Computed values

amorphous In-Zn-O with In:Zn = 1:2, O atom (bonded to 1 In and 3 Zn; 2.84 Å from the defect) at interstitial H (charge -1; as H on metal; nearest metals Zn at 1.6 Å, Zn at 1.7 Å, Zn at 3.2 Å, Zn at 3.2 Å and Zn at 3.2 Å) by HSE06 on r2SCAN geometries (remark: such values missed their lab check; a learned potential made the glass; usually not the lowest form at this charge) -> ¹⁷O quadrupolar coupling constant C_Q -2.53 MHz
amorphous In-Ga-O with In:Ga = 2:1, O atom (bonded to 3 In and 1 Ga at 2.13 to 2.28 Å), defect-free, quenched sample 6 by HSE06 on r2SCAN geometries (remark: such values missed their lab check; a learned potential made the glass) -> ¹⁷O quadrupolar coupling constant C_Q 1.74 MHz
amorphous 3:2:1 indium-gallium-zinc oxide, O atom (bonded to 2 In and 1 Ga; to 2 In and 2 Ga without the defect; 3.14 Å from the defect) at an O vacancy (charge +2; the missing O was bonded to 1 In, 2 Ga and 1 Zn; nearest metals Zn at 2.4 Å, Ga at 2.5 Å, In at 2.8 Å, Ga at 2.9 Å and Ga at 3.5 Å) by r²SCAN (remark: such values missed their lab check; a learned potential made the glass) -> ¹⁷O quadrupolar coupling constant C_Q 3.53 MHz, EFG asymmetry parameter η 0.26
amorphous 1:3:6 indium-gallium-zinc oxide, O atom (bonded to 2 Ga and 1 Zn; 3.56 Å from the defect) at an O vacancy (charge +2; the missing O was bonded to 1 Ga and 3 Zn; nearest metals Ga at 2.0 Å, Zn at 2.1 Å, Zn at 2.7 Å, Zn at 2.8 Å and Ga at 3.4 Å) by LAK on r2SCAN geometries (remark: such values missed their lab check; a learned potential made the glass) -> ¹⁷O quadrupolar coupling constant C_Q 3.94 MHz
amorphous In-Ga-O with In:Ga = 1:2, O atom (bonded to 1 In and 2 Ga at 1.85 to 2.10 Å) (the higher in coupling of 2 such), defect-free, quenched sample 7 by HSE06 on r2SCAN geometries (remark: such values missed their lab check; a learned potential made the glass) -> ¹⁷O quadrupolar coupling constant C_Q 5.42 MHz
amorphous In-Zn-O with In:Zn = 1:3, O atom (bonded to 4 Zn at 1.93 to 2.00 Å), defect-free, quenched sample 7 by r²SCAN (remark: such values missed their lab check; a learned potential made the glass) -> ¹⁷O quadrupolar coupling constant C_Q -1.59 MHz, EFG asymmetry parameter η 0.39
amorphous 10:1:1 indium-gallium-zinc oxide, O atom (bonded to 3 In and 1 Zn; 3.93 Å from the defect) at interstitial H (charge -1; as H on metal; nearest metals Ga at 1.6 Å, In at 2.9 Å, In at 3.1 Å, Zn at 3.2 Å and In at 3.3 Å) by LAK on r2SCAN geometries (remark: such values missed their lab check; a learned potential made the glass; the structure isn't a minimum in HSE06; usually not the lowest form at this charge) -> ¹⁷O quadrupolar coupling constant C_Q 2.17 MHz
amorphous Ga-Zn oxide (Ga:Zn = 5:1), O atom (bonded to 3 Ga; 2.68 Å from the defect) at an O vacancy (charge 0; the missing O was bonded to 3 Ga; nearest metals Ga at 1.4 Å, Ga at 1.6 Å, Ga at 2.6 Å, Ga at 3.3 Å and Ga at 3.3 Å) by LAK on r2SCAN geometries (remark: such values missed their lab check; a learned potential made the glass; includes a lasting rearrangement of the glass) -> ¹⁷O quadrupolar coupling constant C_Q 3.97 MHz
amorphous In-Ga-Zn oxide (In:Ga:Zn = 2:1:3), O atom (bonded to 1 In, 1 Ga and 2 Zn at 1.82 to 2.14 Å), defect-free, quenched sample 5 by r²SCAN (remark: such values missed their lab check; a learned potential made the glass) -> ¹⁷O quadrupolar coupling constant C_Q -1.85 MHz, EFG asymmetry parameter η 0.89
amorphous In-Ga-Zn oxide (In:Ga:Zn = 1:3:2), O atom (bonded to 2 Ga and 1 Zn at 1.83 to 1.99 Å), defect-free, quenched sample 8 by r²SCAN (remark: such values missed their lab check; a learned potential made the glass) -> ¹⁷O quadrupolar coupling constant C_Q 5.12 MHz, EFG asymmetry parameter η 0.27
amorphous In-Ga-O with In:Ga = 1:5, O atom (bonded to 3 Ga at 1.83 to 2.01 Å), defect-free, quenched sample 3 by HSE06 on r2SCAN geometries (remark: such values missed their lab check; a learned potential made the glass) -> ¹⁷O quadrupolar coupling constant C_Q 5.36 MHz
amorphous 1:2:1 indium-gallium-zinc oxide, O atom (bonded to 2 Ga and 1 Zn; to 3 Ga and 1 Zn without the defect; 2.26 Å from the defect) at an O vacancy (charge +2; the missing O was bonded to 1 In, 2 Ga and 1 Zn; nearest metals In at 2.2 Å, Ga at 2.3 Å, Ga at 2.3 Å, Zn at 2.4 Å and Ga at 3.2 Å) by HSE06 on r2SCAN geometries (remark: such values missed their lab check; a learned potential made the glass; includes a lasting rearrangement of the glass) -> ¹⁷O quadrupolar coupling constant C_Q 5.55 MHz